Crystal; System; Method; Remark; Sulfur–carbon bond length [Å]; Length of the S-Si bond to the substrate [Å]; Height relative to the topmost heavy atom of the surface before adsorption [Å]
clean silicon (111) surface with its 2×2 adatom–rest-atom reconstruction; "S atom (in C2H5S; bonded to C, and to Si of the surface) of reacted EtSH (split into C2H5S (on Si) and H (on Si)), coverage 0.65 per nm²"; r²SCAN+rVV10; "the real surface's full reconstruction is left out; other products may be lower"; 1.84; 2.13; 2.4